Ag self-diffusion in bulk fcc Ag
functional: RPBE
remark: the same calculation in r2SCAN missed its lab check
E$_{vf}$ of Ag: 0.66 eV
E$_{f}$(Ag_i): 2.56 eV